Simulation summary

formula  symmetry  system  functional  remark  result
NaNiCl3  R-3  -  WC  -  largest spin moment on one atom 1.488 μB
Ca₂YGa₃  P4/mmm, No. 123  -  optB88-vdW  -  volume 23.7 Å³/atom
ZrRu2Sn  Fm-3m  +0.5% biaxial strain in the (001) plane  HSE06  -  energy relative to the unstrained cell 1.100 meV/atom; mean in-plane stress, positive in tension 2.133 GPa
Ru₂Co₂PtNi  P4/mmm, No. 123  -  PBEsol+DMFT  -  largest lasting moment of a d shell in the paramagnet 1.287 μB; largest instantaneous moment of a d shell 1.801 μB; mass enhancement of the quasiparticles 2.949
SrHOI  P6₃mc, No. 186  -1% biaxial strain in the (0001) plane  PBEsol  without LO-TO splitting  highest zone-center phonon frequency 3556 cm-1
Ti₄WV₃C₄  R3m, No. 160  -  r2SCAN  -  volume 12.1 Å³/atom
KBaBO₃  C2/m, No. 12  -  PBEsol  -  mean electron effective mass 0.59 m_e
YRuPO  P4/nmm  -  rMS-RPBEl  -  density of states within about 0.2 eV of the Fermi level 0.304 states/eV per atom
In₂ZnSnN₄  Pm, No. 6  -  MACE-MPA-0 (machine-learned potential)  without LO-TO splitting  highest zone-center phonon frequency 593 cm-1
Li₂CaTiO₄  I4̄2m, No. 121  -  HSE06  -  calculated band gap 6.37 eV
Nb₆InBi  Pm3̄, No. 200  -  HSE06  without LO-TO splitting  highest zone-center phonon frequency 205 cm-1
NbAgCo3Ni  R3m  -  BEEF-vdW  -  net magnetic moment 0.51 μB/atom